{"compound": "cubic Pb8Ti7ReO24", "space_group": "Pm-3m", "method": "DFT-HSE06", "magnetic moment [μB/atom]": 0.00}
{"compound": "NbCrAl", "space_group": "Amm2", "method": "DFT (LDA)", "magnetic moment [μB/atom]": 0.00}
{"compound": "tetragonal CuGa3As2Te2", "space_group": "P-4m2", "method": "DFT-HSE06", "magnetic moment [μB/atom]": 0.00}
{"compound": "orthorhombic CaNiIn2", "space_group": "Cmcm", "method": "r²SCAN+rVV10", "magnetic moment [μB/atom]": 0.00}
{"compound": "orthorhombic Zn2AsN3", "space_group": "Cmc21", "method": "DFT-HSE06", "magnetic moment [μB/atom]": 0.00}
{"compound": "CaZn7Sn8As16", "space_group": "I-4", "method": "HSEsol", "magnetic moment [μB/atom]": 0.00}
{"compound": "α-MoGe2", "method": "DFT-r2SCAN", "magnetic moment [μB/atom]": 0.00}
{"compound": "monoclinic PbSe3", "space_group": "P21/m", "method": "optB86b-vdW", "magnetic moment [μB/atom]": 0.00}